We ran r²SCAN on U2Mn2C3 [C2/m, #12] and found that its net magnetic moment μ is 0.00 μB per atom.